When an ordered monolayer of the thiol C11H24OS (R-SH → RS* + H*, R = 11-hydroxyundecyl, H* on a surface anion) on bare (10-10)-oriented GaN surface (molecular coverage 3.04 nm⁻², 1 per periodic cell) is calculated with rev-vdW-DF2 (remark: not checked against measurements), the reaction energy per molecule (from the uncoated surface and the gas, negative if favourable) is -3.62 eV and the reaction energy per area (from the uncoated surface and the gas, negative if favourable) is -11.0 eV/nm².
We ran LAK on r2SCAN geometries on an In atom (neighbours O at 2.16, 2.18, 2.20, 2.20, 2.22 and 2.30 Å; nearest metal In at 3.18 Å; 5.02 Å from the defect) at an O vacancy with one H 3.6 Å away (charge 0; as H on metal; the missing O was bonded to 3 In and 1 Ga; the metals nearest to the vacant site are Zn at 1.7 Å, Ga at 1.8 Å, In at 2.5 Å, Zn at 2.9 Å and Zn at 3.5 Å) in non-crystalline In–Ga–Zn oxide with [In]:[Ga]:[Zn] = 3:1:2 (remark: not checked against measurements; a learned potential made the glass; the isotropic part lacks core polarization; this form is never the stable one in HSE06) and found that its isotropic ¹¹⁵In hyperfine coupling is 150 MHz, its principal ¹¹⁵In hyperfine value (smallest in size) is 145 MHz, its principal ¹¹⁵In hyperfine value (middle in size) is 145 MHz and its principal ¹¹⁵In hyperfine value (largest in size) is 159 MHz.
We ran PBEsol ΔSCF on r2SCAN geometries on a Sr dopant on a Hf site adjacent to a Zr dopant on a Hf site in monoclinic HfO2 (charge -2, atom: Sr with 7 O at 2.27 to 2.46 Å, part of the defect) (remark: such values missed their lab check, which had only other elements) and found that its core-level Sr 3d binding-energy shift (relative to Sr on Hf's site at charge -2) is 0.03 eV.
We ran optB88-vdW//rev-vdW-DF2 on the decomposition of SiHF* into SiF* and H* over Ni/Si-terminated NiSi(010) (lattice constants ordered b < a < c) (remark: not checked against measurements) and found that its reaction energy (each species adsorbed separately) is -0.30 eV.
We ran HISS on N on Si's site near the interface of pseudomorphic Si0.5Ge0.5 on Si(001) (in the silicon, 3.1 Å away from interface 1) (remark: one site in one model; the same calculation in HSE06 missed its lab check) and found that its transition level above valence band of Si0.5Ge0.5 (0/-1) is 0.65 eV.
We ran optB88-vdW//rev-vdW-DF2 on Si2H6* dissociation to 2 SiH3* on TaSi2(10-12) (Si-terminated) with a preadsorbed CH3O coverage of 7.9 nm⁻² (cell cross-section 1.53 nm^2) (remark: the same calculation in rev-vdW-DF2 missed its lab check on clean surfaces' barriers; the layer has a lower arrangement that the search missed; the surface itself rearranges; counts from the reactant's rearranged layer; the top may be too high, as its layer is in a higher form than the reactant's; the search may have missed a lower arrangement of the layer; may include a further rebuilding of the surface; any barrier to entering the layer is left out) and found that its energy of the transition state relative to the gas-phase reactant is 1.76 eV.
When interstitial Mo in stibnite Sb2S3 (space group Pnma) (in the growth that favours it most, with chemical potentials relative to the elements of -1.92 eV for Mo) is calculated with r2SCAN+rVV10 with HSE06 band edges (remark: a lower state may be missing; an unsure finite-size correction; not checked against measurements), the formation energy with Fermi level at valence band top (charge +6) is -1.87 eV.
We ran DD-RSH-CAM on an interstitial F atom in AlGaSb2 (space group P-4m2, #115) (chemically ordered alloy) (remark: a charge may not be stable; a lower state may be missing; a further charge may be stable; this method missed its lab check) and found that its highest stable charge is 1 e and its lowest stable charge is -1 e.
We ran PBEsol on HSE06 geometries on an As dopant on a Ge site adjacent to a vacant Ge site in rutile GeO2 (space group P42/mnm, #136) (charge -2, spin 1/2, about C1 symmetry, nucleus: O with 2 Ge at 1.77 Å, 2.78 Å from the atom with the most spin) (remark: the sign means little, as η is near 1) and found that its quadrupole coupling eQVzz/h of ¹⁷O is -6.23 MHz.
We ran PBE0-D3(BJ)//ωB97X-D3(BJ) on the gas-phase dissociative ionization e⁻ + Cr(C6H6)(CO)2 → Cr(CO)2 + C6H6⁺ + 2 e⁻ (remark: not checked against measurements; a ground state's spin is unsure) and found that its thermochemical threshold energy at 0 K is 11.01 eV.
We ran rev-vdW-DF2 on H loss from adsorbed SiH4 to give SiH3* and H* on the Co/Si termination of CoSi(100) after preadsorption of 3.4 CO/nm² (cell cross-section 1.17 nm^2) (remark: this method missed its lab check on clean surfaces' barriers; it may split as it lands) and found that its activation barrier from the adsorbed reactant is 0.22 eV.
When an unsupported 6-cation-layer ZrO2 (101) slab cleaved from the tetragonal P42/nmc phase (indices based on a 3.6 × 3.6 × 5.2 Å unit cell, no adsorbates, 1 Sr_Zr + 1 V_O per 45 Å² cell, dopants at the slab center) is calculated with r2SCAN+rVV10 (remark: not checked against measurements; the doped film is only metastable), the mean change on doping in the bond vectors of cation layer 1 (counted from the surface, mean of both faces) is 0.23 Å, the mean change on doping in the bond vectors of cation layer 2 (counted from the surface, mean of both faces) is 0.29 Å and the mean change on doping in the bond vectors of cation layer 3 (counted from the surface, mean of both faces) is 0.31 Å.
When a Si dangling bond (backed by two O and one Si) with added Br near the interface of SiO2 on Si(110) (1.4 Å into the amorphous SiO2 from interface 1) is calculated with HISS (remark: one site in one model; the site was built around H, so may be tight; a lower structure may be missing; not checked against measurements), the binding energy (positive if bound) relative to a free Br atom (charge 0 before and after) is 3.23 eV, the binding energy (positive if bound) relative to a free Br atom (Fermi level at the VBM of Si) is 2.46 eV, the binding energy (positive if bound) relative to a free Br atom (Fermi level at mid-gap of Si) is 3.16 eV and the binding energy (positive if bound) relative to a free Br atom (Fermi level at the CBM of Si) is 3.23 eV.
We ran r2SCAN molecular dynamics on one impact of a neutral 25 eV F atom on Si(100)-(2×1), with one Cl on each dimer atom (incident along the normal, aimed at a point 0.1 Å from the highest Si atom, on a line that passes 0.75 Å from Cl 1.9 Å above the top and 0.10 Å from Si at the top, slab at 0 K, depths below the host's highest atom, negative above it) (remark: one trajectory, not a mean) and found that its kinetic energy of the projectile (at 0.6 fs) is 25.37 eV, its kinetic energy of the projectile (at 4.5 fs) is 25.45 eV, its kinetic energy of the projectile (at 8.4 fs) is 25.36 eV, its kinetic energy of the projectile (at 12.4 fs) is 22.68 eV, its kinetic energy of the projectile (at 16.3 fs) is 12.92 eV and its kinetic energy of the projectile (at 17.1 fs) is 12.16 eV.
When an F atom (in F5W; bonded to W; one of 5 alike) of reacted WF6 (split into F5W (on N) and F (on Si)) on amorphous Si3N4 slab with 4.3 F/nm² and 4.3 NH/nm² on its surface (adsorbed at a surface density of 0.86 × 10¹⁴ per cm²) is calculated with r2SCAN ΔSCF on r2SCAN+rVV10 geometries (remark: not checked against measurements; one small patch, and a learned potential made the glass; the surface is metastable, as it has a lower form; other products may be lower; less sure, as electrons probably drifted into a level that the hole pulls down), the core-level F 1s binding-energy shift (relative to F bonded to W in gaseous WF6) is -2.69 eV and the final-state (screening) part of the F 1s shift (relative to F bonded to W in gaseous WF6) is -1.38 eV.
We ran r2SCAN on HSE06 geometries on a F dopant on an O site adjacent to an Y dopant on a Zr site in ZrHfO4 (space group Pc, #7) (polar orthorhombic phase, Hf and Zr in alternate (001) planes, charge +1, spin 1/2, on the O site with 1 Hf and 2 Zr at a mean 2.11 Å, about C1 symmetry, nucleus: Zr with 7 O at 1.99 to 2.27 Å, 3.11 Å from the atom with the most spin) (remark: a lower, rearranged state exists; the isotropic part is numerically unsure by about 3 MHz; the isotropic part lacks core polarization; in a test radical the isotropic part was over 25% off the all-electron value) and found that its isotropic ⁹¹Zr hyperfine coupling a is 2.16 MHz.
When a Ga atom (with a share of the trapped electrons; neighbours O at 1.90, 1.90, 1.93 and 1.95 Å; nearest metal In at 2.96 Å; 1.85 Å from the defect) at an O vacancy (charge 0; the missing O was bonded to 3 In and 1 Ga; nearest metals In at 1.7 Å, Ga at 1.8 Å, In at 2.2 Å, In at 2.6 Å and Ga at 3.0 Å) in amorphous In-Ga-O with In:Ga = 1:1 is calculated with LAK on r2SCAN geometries (remark: such values missed their lab check; a learned potential made the glass), the quadrupole coupling C_Q of ⁷¹Ga is -8.8 MHz and the field-gradient asymmetry η is 0.77.
When Ge on Al's site next to Y on Al's site in wurtzite AlN (space group P63mc) (charge 0, spin 1/2, about C1 symmetry, nucleus: Al with 4 N at 1.83 to 1.91 Å, 3.19 Å from the atom with the most spin) is calculated with DD-PBE0 on HSE06 geometries (remark: this charge is never the stable one; the isotropic part lacks core polarization), the isotropic ²⁷Al hyperfine coupling a is 10.9 MHz and the axial ²⁷Al hyperfine coupling b (A∥ = a + 2b) is 1.37 MHz.
When the reaction SiH3N(CH3)2* → N(CH3)2* + SiH3* on Si-terminated MnP-type RhSi(011) (axes b < a < c) precovered with 10.1 F per nm² (cell cross-section 1.58 nm^2) is calculated with rev-vdW-DF2 (remark: this method missed its lab check on clean surfaces' barriers; the layer has a lower arrangement that the search missed; the barrier may be far too high, as the path may not begin at the reactant's lowest pose; the surface itself rearranges; counts from the reactant's rearranged layer; the top may be too high, as its layer is in a higher form than the reactant's; may include a further rebuilding of the surface; only an estimate, as no saddle converged; it binds differently on the clean surface; further bonds break past the saddle), the energy of the transition state less that on the clean surface, both relative to the gas is 0.42 eV.
We ran BEEF-vdW on rescaled rev-vdW-DF2 geometries on out-diffusion of F toward the Si/Ti-terminated C54 TiSi2(131) surface (axes a < b < c, the most weakly bound atom of an adsorbed layer of 9.5 F atoms/nm² (7 per cell), with the others left on the surface, from its most stable site up to 2.15 Å deep to that on the surface) (remark: not checked against measurements; metastable, as a structure with a displaced host atom lies over 1 eV lower; the saddle leads to a state with another adatom moved) and found that its overall barrier (without zero-point energy) is 0.04 eV.
We ran r2SCAN with half a core hole on an O atom (neighbours Zn at 1.91 Å (which has 4 O), Zn at 2.02 Å (4 O), Zn at 2.03 Å (4 O), In at 2.19 Å (5 O)) in amorphous In-Ga-Zn oxide (In:Ga:Zn = 1:1:2) (defect-free, quenched sample 8, 1 eV broadening, energy scale calibrated to ZnO's measured peak) (remark: such values missed their lab check; a learned potential made the glass) and found that its onset of the O K-edge absorption (where the cross-section reaches 0.25 Mb) is 532.05 eV, its centroid of the O K-edge absorption (over 528 to 548 eV) is 538.59 eV, its peak energy of the O K-edge absorption (1st of 4 peaks) is 533.7 eV, its peak energy of the O K-edge absorption (2nd of 4 peaks) is 538.1 eV, its peak energy of the O K-edge absorption (3rd of 4 peaks) is 543.4 eV and its peak energy of the O K-edge absorption (4th of 4 peaks) is 546.1 eV.
When a short-circuited Rh(111)/Hf0.5Zr0.5O2(111)/Rh(111) capacitor with the film in the ferroelectric Pca2_1 phase (6 cation planes thick, ordered alloy, fcc Rh strained to fit the film, abrupt single-domain model, polarization counted from cubic fluorite, with 1/2 N added for each outermost cation at its top interface, polarized away from the top interface, at the interface that the polarization points toward) is calculated with r2SCAN+rVV10 (remark: not checked against measurements), the areal density of contacts from the film's Hf to the electrode's Rh is 13.3 per nm², the shortest length of contacts from the film's Hf to the electrode's Rh is 2.93 Å and the mean length of contacts from the film's Hf to the electrode's Rh is 3.27 Å.
When the mean spectrum of 8 random O atoms in amorphous In-Zn-O with In:Zn = 1:2 (no defects, quench #4, broadening = 1 eV, energy calibrated to expt. ZnO peak) is calculated with r2SCAN with a full core hole (remark: not checked against measurements; a learned potential made the glass), the peak cross-section of the O K-edge absorption (the only peak) is 0.96 Mb.
When Hf diffusion along the (11-21)[1-100] symmetric tilt grain boundary in hcp Ru is calculated with DFT-PBEsol (remark: the same calculation in r2SCAN missed its lab check), the activation energy including any defect formation (along [1-100]) is 3.47 eV, the activation energy including any defect formation (along [11-2-6]) is 3.51 eV, the activation energy in the easiest direction minus the bulk's is -1.65 eV and the activation energy in the easiest direction minus the bulk's, plus the segregation energy is -2.17 eV.
When polar orthorhombic (Pca21) ZrO2 with Ge on 6.25% of the cation sites and Sn on 6.25% of the cation sites (stress-free, one quasi-random Zr28Ge2Sn2O64 cell) is calculated with DFT-HSE06 (remark: the polar phase is strongly distorted), the mean static permittivity (at fixed strain) is 30.4, the static permittivity along the long axis a (at fixed strain) is 19.3, the static permittivity along b (at fixed strain) is 30.5 and the static permittivity along the polar axis c (at fixed strain) is 41.6.
We ran r2SCAN+rVV10//rev-vdW-DF2 on dissociation of adsorbed RuF5 into RuF4* and F* on the Ru/Si-terminated (110) surface of CsCl-type RuSi at a F precoverage of 10.3 nm⁻² (cell cross-section 0.97 nm^2) (remark: the same calculation in rev-vdW-DF2 missed its lab check on clean surfaces' barriers; the layer has a lower arrangement that the search missed; the surface itself rearranges; counts from the reactant's rearranged layer; the top may be too high, as its layer is in a higher form than the reactant's; the search may have missed a lower arrangement of the layer; may include a further rebuilding of the surface; the layer is metastable; no saddle was found on the path) and found that its energy of the proposed path's top less that on the clean surface, both relative to the gas is -0.88 eV.
We ran transition-state theory with Eckart tunneling on PW6B95-D3(BJ)//ωB97X-D3(BJ) on the gas-phase protolysis BCl2I + HI → BClI2 + HCl (remark: the same calculation in ωB97M-V missed its lab check on rates) and found that its log10 of the rate constant in cm³ molecule⁻¹ s⁻¹ (100 °C, high-pressure limit) is -27.0, its log10 of the rate constant in cm³ molecule⁻¹ s⁻¹ (200 °C, high-pressure limit) is -24.1, its log10 of the rate constant in cm³ molecule⁻¹ s⁻¹ (300 °C, high-pressure limit) is -22.1 and its log10 of the rate constant in cm³ molecule⁻¹ s⁻¹ (400 °C, high-pressure limit) is -20.7.
We ran HISS on an S vacancy in the near-interface region of amorphous HfO2 on a single MoS2 layer (1.5 Å into the monolayer MoS2 from interface 2, total charge 0, reaction: the S vacancy + H2 → 2 H on its cations) (remark: one path at one site in one model; a lower spin state wasn't relaxed; not checked against measurements) and found that its forward barrier is 0.46 eV and its reverse barrier is 0.93 eV.
When substitutional indium (In_Hf) near the interface in an amorphous HfO2-on-InGaZn4O7 stack, both layers amorphous (distance to interface 2 = 0.6 Å, in a-HfO2, O coordination number 7) is calculated with TASK (remark: one site in one model; involves a charge at which the stack's own anions bond to each other; not converged with the cell's size; the same calculation in HSE06 missed its lab check), the effective correlation energy U (charge 0) is -0.45 eV.
When an F atom (in F5W; bonded to W; F-W 1.90 Å) of the adsorbed product of the step WF6 → WF5* + F* on bare (111)-oriented aluminum surface (adsorbed at a surface density of 0.91 × 10¹⁴ per cm²) is calculated with RPBE ΔSCF on r2SCAN+rVV10 geometries (remark: its lab check passed, but had no case like this; the product may have lower forms), the core-level F 1s binding energy (from the Fermi level, calibrated to one measured line) is 683.24 eV.
When a Co dopant on a Ti site in antiferrodistortive TiSrO3 (overall spin moment 1 μB when the defect charge is 0, 2 μB when it is -1, metastable arrangement when it is -1) is calculated with DFT-r2SCAN (remark: the spin is unsure; a lower electronic state was found; depends on the cell's size; may include a distortion of the host itself; such values missed their lab check), the relaxation energy (charge 0, from the geometry of charge -1) is 0.91 eV, the Huang Rhys factor (charge 0, from the geometry of charge -1) is 22, the effective phonon energy (charge 0, along the 0/-1 configuration coordinate) is 32 meV, the relaxation energy (charge -1, from the geometry of charge 0) is 0.96 eV, the Huang Rhys factor (charge -1, from the geometry of charge 0) is 22 and the effective phonon energy (charge -1, along the 0/-1 configuration coordinate) is 35 meV.
We ran transition-state theory on RPBE with PBEsol's prefactor on a single W adatom at a close-packed step of Nb(110) (remark: the same calculation in r2SCAN+rVV10 missed its lab check on barriers; the adatom is metastable, as it's lower once it enters or rearranges the surface; the slab's magnetism may be an artefact) and found that its rate per path of hopping on the terrace (25 °C) is 30000 s⁻¹, its rate per path of hopping on the terrace (100 °C) is 1e+06 s⁻¹, its rate per path of hopping on the terrace (250 °C) is 5.9e+07 s⁻¹ and its rate per path of hopping on the terrace (400 °C) is 5.6e+08 s⁻¹.